* BaSrGaSi in Amm2: r2SCAN mean Bader basin volume (Ba) 31.5 Å³, mean Bader basin volume (Sr) 23.6 Å³, mean Bader basin volume (Ga) 35.6 Å³, mean Bader basin volume (Si) 37.2 Å³
* NaScVF6 in P42nm, tetragonal: r2SCAN+U mean Bader basin volume (Na) 7.7 Å³, mean Bader basin volume (Sc) 8.2 Å³, mean Bader basin volume (V) 10.7 Å³, mean Bader basin volume (F) 15.2 Å³
* Sr3Ga3Al in C2/m, monoclinic: r2SCAN mean Bader basin volume (Sr) 22.2 Å³, mean Bader basin volume (Ga) 35.6 Å³, mean Bader basin volume (Al) 22.4 Å³
* PtGeTe4 in C2/m: r2SCAN+rVV10 mean Bader basin volume (Pt) 21.0 Å³, mean Bader basin volume (Ge) 17.8 Å³, mean Bader basin volume (Te) 29.4 Å³